{"compound": "potassium metazirconate", "space_group": "No. 62", "method": "G0W0@r2SCAN (with r2SCAN's spin-orbit coupling added)", "theoretical least direct gap by G0W0 with spin-orbit coupling [eV]": 6.10, "theoretical excess of the least direct gap over the band gap by G0W0 with spin-orbit coupling [eV]": 0.00}
{"compound": "Ca1 Hf2 Na1 O9 Sr1 Ta1", "space_group": "No. 62", "method": "HSE06", "volume [Å³/atom]": 12.8}